First-principles data

Q: What does r²SCAN give for PdS [P4<sub>2</sub>/mmc]?
A: The mass per unit volume is 6.10 g/cm3, the cohesive energy E<sub>c</sub> is 3.99 eV atom⁻¹ and the D(E<sub>F</sub>) is 0.065 per eV per atom.
As measured, PdS (P42/m) has a cohesive energy of 3.8 eV per atom. As measured, PdS (tetragonal, P42/m) has a density of 6.6 g/cm³ (298.15 K).

Task: estimate the r2SCAN+rVV10 result for ScAsSe2S [P21/m].
Answer: mass per unit volume 4.36 g/cm3, energy above the lowest-energy combination of other phases 30 meV atom⁻¹ and cohesive energy E<sub>c</sub> 4.25 eV atom⁻¹

Q: What does revTPSS give for Sc7Se3S5 [R3m]?
A: The mass per unit volume is 4.06 g/cm3 and the D(E<sub>F</sub>) is 0.40 per eV per atom.

Q: What does r²SCAN give for YAlSe [P4/nmm]?
A: The mass per unit volume is 4.55 g/cm3, the energy above the lowest-energy combination of other phases is 257 meV atom⁻¹, the cohesive energy E<sub>c</sub> is 4.59 eV atom⁻¹ and the D(E<sub>F</sub>) is 0.61 per eV per atom.

Q: What does r2SCAN+rVV10 give for Bi<sub>2</sub>Li<sub>5</sub>MgSbSr [R3m]?
A: The mass per unit volume is 4.95 g/cm3, the energy above the lowest-energy combination of other phases is 13 meV atom⁻¹ and the cohesive energy E<sub>c</sub> is 2.72 eV atom⁻¹.

Task: estimate the r²SCAN result for TbMo5ReSe2S6 [P1, No. 1].
Answer: mass per unit volume 6.68 g/cm3

Q: What does r²SCAN give for Bi<sub>2</sub>CdO [P2/m]?
A: The mass per unit volume is 9.28 g/cm3, the energy above the lowest-energy combination of other phases is 79 meV atom⁻¹, the cohesive energy E<sub>c</sub> is 2.67 eV atom⁻¹ and the D(E<sub>F</sub>) is 0.05 per eV per atom.

Task: estimate the r2SCAN+rVV10 result for C<sub>8</sub>Cl<sub>4</sub>Mo<sub>2</sub>NO<sub>2</sub> [Cmmm].
Answer: mass per unit volume 3.31 g/cm3, energy above the lowest-energy combination of other phases 73 meV atom⁻¹, cohesive energy E<sub>c</sub> 5.92 eV atom⁻¹ and D(E<sub>F</sub>) 0.24 per eV per atom

Q: What does r²SCAN give for MnO<sub>2</sub>Zn [Pmn2<sub>1</sub>]?
A: The mass per unit volume is 5.10 g/cm3, the energy above the lowest-energy combination of other phases is 21 meV atom⁻¹ and the cohesive energy E<sub>c</sub> is 4.35 eV atom⁻¹.

Task: estimate the r²SCAN result for orthorhombic N<sub>4</sub>Zr<sub>3</sub>.
Answer: mass per unit volume 6.30 g/cm3, energy above the lowest-energy combination of other phases -28 meV atom⁻¹ and cohesive energy E<sub>c</sub> 6.98 eV atom⁻¹
Experimentally, N4Zr3 (cubic (c-N4Zr3), I-43d) has a density of 7.15 g/cm³.

Task: estimate the r²SCAN result for B<sub>4</sub>ScW [Pbam].
Answer: mass per unit volume 7.62 g/cm3, energy above the lowest-energy combination of other phases 116 meV atom⁻¹ and cohesive energy E<sub>c</sub> 6.73 eV atom⁻¹

Q: What does r2SCAN+rVV10 give for InK<sub>5</sub>Se<sub>4</sub> [Pmn2<sub>1</sub>]?
A: The mass per unit volume is 2.86 g/cm3, the energy above the lowest-energy combination of other phases is 18 meV atom⁻¹ and the cohesive energy E<sub>c</sub> is 3.07 eV atom⁻¹.

Task: estimate the r²SCAN result for AsCaF<sub>2</sub>Sc [P3m1].
Answer: mass per unit volume 3.88 g/cm3, energy above the lowest-energy combination of other phases 212 meV atom⁻¹ and cohesive energy E<sub>c</sub> 5.12 eV atom⁻¹

Task: estimate the r²SCAN result for BeSc<sub>2</sub>Tc [Fm-3m].
Answer: mass per unit volume 4.96 g/cm3, energy above the lowest-energy combination of other phases 112 meV atom⁻¹, cohesive energy E<sub>c</sub> 4.66 eV atom⁻¹ and D(E<sub>F</sub>) 0.79 per eV per atom

Task: estimate the r²SCAN result for krutaite (CuSe<sub>2</sub>).
Answer: mass per unit volume 6.38 g/cm3, energy above the lowest-energy combination of other phases 9 meV atom⁻¹, cohesive energy E<sub>c</sub> 3.11 eV atom⁻¹ and D(E<sub>F</sub>) 0.57 per eV per atom

Task: estimate the r²SCAN result for MoN<sub>2</sub>Zr [Pnma].
Answer: mass per unit volume 8.11 g/cm3, energy above the lowest-energy combination of other phases -34 meV atom⁻¹, cohesive energy E<sub>c</sub> 6.51 eV atom⁻¹ and D(E<sub>F</sub>) 0.29 per eV per atom

Task: estimate the r2SCAN+rVV10 result for Bi<sub>6</sub>Sn<sub>4</sub>Te<sub>5</sub> [P-3m1].
Answer: mass per unit volume 7.88 g/cm3, energy above the lowest-energy combination of other phases 17 meV atom⁻¹, cohesive energy E<sub>c</sub> 2.94 eV atom⁻¹ and D(E<sub>F</sub>) 0.39 per eV per atom

Task: estimate the r²SCAN result for S<sub>6</sub>SbY<sub>6</sub> [R-3].
Answer: mass per unit volume 4.48 g/cm3, energy above the lowest-energy combination of other phases 48 meV atom⁻¹, cohesive energy E<sub>c</sub> 5.63 eV atom⁻¹ and D(E<sub>F</sub>) 0.34 per eV per atom

Task: estimate the r²SCAN result for Be<sub>2</sub>MoO<sub>4</sub> [Pnma].
Answer: mass per unit volume 4.30 g/cm3, energy above the lowest-energy combination of other phases 344 meV atom⁻¹ and cohesive energy E<sub>c</sub> 5.78 eV atom⁻¹

Q: What does r²SCAN give for Ag<sub>2</sub>As<sub>2</sub>Si [I-42d]?
A: The mass per unit volume is 6.35 g/cm3, the energy above the lowest-energy combination of other phases is 54 meV atom⁻¹ and the cohesive energy E<sub>c</sub> is 3.24 eV atom⁻¹.

Q: What does r2SCAN+U give for CdO<sub>3</sub>V [Cmcm]?
A: The mass per unit volume is 4.34 g/cm3 and the energy above the lowest-energy combination of other phases is 24 meV atom⁻¹.

Q: What does r2SCAN+rVV10 give for InSb2O6 [P42/mnm]?
A: The mass per unit volume is 6.67 g/cm3, the energy above the lowest-energy combination of other phases is 97 meV atom⁻¹, the cohesive energy E<sub>c</sub> is 4.44 eV atom⁻¹ and the D(E<sub>F</sub>) is 0.15 per eV per atom.

Q: What does r²SCAN give for N<sub>5</sub>Sc<sub>3</sub>Zr<sub>2</sub> [Immm]?
A: The mass per unit volume is 5.54 g/cm3, the energy above the lowest-energy combination of other phases is -2 meV atom⁻¹, the cohesive energy E<sub>c</sub> is 6.86 eV atom⁻¹ and the D(E<sub>F</sub>) is 0.18 per eV per atom.

Task: estimate the r2SCAN+rVV10 result for LaO<sub>3</sub> [C2/m].
Answer: mass per unit volume 5.88 g/cm3, energy above the lowest-energy combination of other phases 66 meV atom⁻¹ and cohesive energy E<sub>c</sub> 5.54 eV atom⁻¹

Q: What does r2SCAN+rVV10 give for BaBiSnZn [I4/mmm]?
A: The mass per unit volume is 7.07 g/cm3, the energy above the lowest-energy combination of other phases is 125 meV atom⁻¹, the cohesive energy E<sub>c</sub> is 2.97 eV atom⁻¹ and the D(E<sub>F</sub>) is 0.32 per eV per atom.

Task: estimate the r2SCAN+rVV10 result for CaSn<sub>3</sub>Te<sub>4</sub> [R3m].
Answer: mass per unit volume 5.88 g/cm3, energy above the lowest-energy combination of other phases 7 meV atom⁻¹ and cohesive energy E<sub>c</sub> 3.52 eV atom⁻¹

Task: estimate the r²SCAN result for BiLa<sub>9</sub>P<sub>6</sub>S<sub>2</sub> [P-3m1].
Answer: mass per unit volume 5.58 g/cm3, energy above the lowest-energy combination of other phases 31 meV atom⁻¹, cohesive energy E<sub>c</sub> 5.47 eV atom⁻¹ and D(E<sub>F</sub>) 0.30 per eV per atom

Q: What does r²SCAN give for Hg<sub>3</sub>O<sub>12</sub>SrTi<sub>4</sub> [Im-3]?
A: The mass per unit volume is 7.76 g/cm3, the energy above the lowest-energy combination of other phases is 41 meV atom⁻¹ and the cohesive energy E<sub>c</sub> is 5.23 eV atom⁻¹.

Q: What does r²SCAN give for Cu<sub>3</sub>O<sub>19</sub>Ta<sub>7</sub> [P6<sub>3</sub>/m]?
A: The mass per unit volume is 8.61 g/cm3, the energy above the lowest-energy combination of other phases is 20 meV atom⁻¹ and the cohesive energy E<sub>c</sub> is 6.86 eV atom⁻¹.

Q: What does r²SCAN give for PbTaS3 [Pnma]?
A: The mass per unit volume is 7.27 g/cm3, the energy above the lowest-energy combination of other phases is 70 meV atom⁻¹, the cohesive energy E<sub>c</sub> is 4.84 eV atom⁻¹ and the D(E<sub>F</sub>) is 0.40 per eV per atom.
In the lab, PbTaS3 (orthorhombic) shows a density of 7.32 g/cm³.

Q: What does r²SCAN give for AsIMgZn [R-3m]?
A: The mass per unit volume is 4.80 g/cm3, the energy above the lowest-energy combination of other phases is 7 meV atom⁻¹ and the cohesive energy E<sub>c</sub> is 2.55 eV atom⁻¹.

Task: estimate the r²SCAN result for As<sub>2</sub>CaSi<sub>7</sub> [P-4m2].
Answer: mass per unit volume 3.05 g/cm3, energy above the lowest-energy combination of other phases 106 meV atom⁻¹ and cohesive energy E<sub>c</sub> 4.26 eV atom⁻¹